Simulation summary

HfO2(-111) (monoclinic), bare then modified, O ⟶ 2 F at 10.7 nm⁻², recoil ejection of HfF5 from the surface, kick along the outward normal to the group HfF5 as a whole with ligands that it shared with its neighbours, which has 2 Hf-F and 3 F-Hf bonds to the surface and whose Hf lies 1.89 Å below the highest atom, 1.31 nm² cell at 0 K, one trajectory after a recoil of 8.789 eV, the departing fragment being the kicked atoms with any ligands that hung on them, less any that have broken away; r2SCAN molecular dynamics (remark: may be off, as the trajectory didn't conserve energy well); vertical rise of the escaping fragment at 23.04 fs 0.55 Å; vertical rise of the escaping fragment at 47.04 fs 1.02 Å; vertical rise of the escaping fragment at 80.04 fs 1.53 Å; vertical rise of the escaping fragment at 121.62 fs 2.01 Å; vertical rise of the escaping fragment at 177.3 fs 2.51 Å; vertical rise of the escaping fragment at 242.74 fs 3.02 Å